Computed values

Formula & Symmetry & System & Functional & Remark & Result \\
\hline
CuNi$_2$O$_3$ (copper nickel oxide) & #139 & - & LDA & - & magnetization M 0.0 Bohr magnetons per atom \\
MnSnSe$_3$ (manganese tin selenide) & #146 & uniaxial strain ε = +2% along [0001] & PBE & - & avg. transverse strain ε$_T$ -0.341 % \\
Sc$_2$InAlN$_4$ (scandium indium aluminum nitride) & #119 & biaxially strained by +1.6% in the (100) plane & GW (G0W0@PBEsol) & - & calculated energy band gap 2.7 eV \\
BaSrZr$_2$O$_6$ (barium strontium zirconium oxide) & #123 & uniaxial strain ε = +1.6% along [001] & MACE-MPA-0+D3(BJ) (machine-learned potential) & - & volume 15 Å³ per atom \\
TaNbO5 & Pmc21 & - & PBE0@PBE & - & calculated energy band gap 5.3 eV \\
PdNi$_3$GeSi$_3$ & #6 & - & r2SCAN & - & a-axis lattice constant 5.299 angstrom; b-axis length 3.378 angstrom; c 5.809 angstrom; theoretical density 7.016 g/cm³; mean nearest-neighbor separation 2.308 angstrom; lattice angle β of the conventional cell 90.44 deg \\
2H-WTe$_2$ & #194 & - & rev-vdW-DF2 & - & volume 27 Å³ per atom \\
Au$_4$Al$_5$In$_3$ intermetallic & #111 & - & r²SCAN+SOC & - & electronic density of states near the Fermi level (within about 0.4 eV) 0.303 states/eV per atom \\
BaSrTa$_2$O$_6$ (barium strontium tantalum oxide) & #123 & - & LDA & doubtful: it includes the strain energy of another functional's geometry & ΔH$_f$ -3.5 eV/atom \\
HgZnO$_2$ (mercury zinc oxide) & #160 & - & PBEsol & without LO-TO splitting & top zone-centre optical mode 560 1/cm \\
WTeSe$_6$ & #148 & - & PET-OMAD-S (machine-learned potential) & - & Hill shear modulus 17.68 GPa; Young's modulus E in the Hill approximation 47.14 GPa; C$_{11}$ 56.16 GPa; C$_{12}$ 32.70 GPa; C$_{13}$ 44.34 GPa; C$_{33}$ 91.48 GPa \\
Li$_2$TaNbO$_6$ (lithium tantalum niobium oxide) & #146 & - & PBE & - & m$_h$* (harmonic average over directions) 1.814 mₑ \\
LaRuSi (lanthanum ruthenium silicide) & #129 & biaxially strained by -1.5% in the (001) plane & PBEsol & - & electronic density of states near the Fermi level (within about 0.2 eV) 0.739 states/eV per atom; ΔE vs. the undeformed cell 7.364 meV atom⁻¹; average in-plane stress (tensile positive) -3.655 GPa \\
GeSiO$_4$ & #65 & uniaxial strain ε = +1% along [100] & PBEsol & - & lowest zone-center optical phonon frequency (negative if imaginary) 184.6 1/cm; mean high-frequency relative permittivity 3.895 \\
In$_2$GaSb$_3$N$_6$ & #8 & - & PBEsol & doubtful & m$_h$* (harmonic average over directions) 0.883 mₑ \\
NbSeTe & - & atomically thin sheet, +1% in-plane biaxial strain & r2SCAN & - & electronic density of states near the Fermi level (within about 0.2 eV) 0.951 states/eV per atom; ΔE vs. the undeformed cell 2.527 meV atom⁻¹; mean in-plane 2D stress (positive = tensile) 1.026 N/m \\